Calculations on F on S's site in BS2 (space group P21/c) (site 4e at 0.39 0.74 0.78) with r2SCAN+rVV10 with HSE06 band edges yield a zero phonon line (hole capture at charge -1) of 1.79 eV, a relaxation energy (hole capture at charge -1) of 0.37 eV, a mean phonon energy (hole capture at charge -1) of 53 meV, a classical barrier to nonradiative capture (hole capture at charge -1) of 1.37 eV, an emission peak if radiative (hole capture at charge -1) of 1.42 eV and an emission width at 300 K (hole capture at charge -1) of 0.37 eV.
Calculations on a Fe-on-Si substitution in SiSeS (space group P21/c) with r2SCAN+rVV10 with HSE06 band edges yield a zero phonon line (electron capture at charge 0) of 2.44 eV, a relaxation energy (electron capture at charge 0) of 0.37 eV, a mean phonon energy (electron capture at charge 0) of 38 meV, a lower bound on the Huang Rhys factor (electron capture at charge 0) of 9.7, a classical barrier to nonradiative capture (electron capture at charge 0) of 2.92 eV and an emission peak if radiative (electron capture at charge 0) of 2.07 eV.
With r2SCAN+rVV10 with HSE06 band edges, we obtain for Se on the Ge site in cristobalite-like GeSe2 (space group I-42d) a zero phonon line (hole capture at charge -1) of 1.47 eV, a relaxation energy (hole capture at charge -1) of 0.52 eV, a mean phonon energy (hole capture at charge -1) of 14 meV, a lower bound on the Huang Rhys factor (hole capture at charge -1) of 37.6, a classical barrier to nonradiative capture (hole capture at charge -1) of 0.43 eV and an emission peak if radiative (hole capture at charge -1) of 0.95 eV.
Calculations on an O interstitial in ScCoSm2O6 (space group P21/c) with r2SCAN with HSE06 band edges (remark: further charges may be stable) yield a zero phonon line (hole capture at charge -2) of 3.03 eV, a relaxation energy (hole capture at charge -2) of 1.04 eV, a mean phonon energy (hole capture at charge -2) of 50 meV, a lower bound on the Huang Rhys factor (hole capture at charge -2) of 20.6, a classical barrier to nonradiative capture (hole capture at charge -2) of 0.95 eV and an emission peak if radiative (hole capture at charge -2) of 1.99 eV.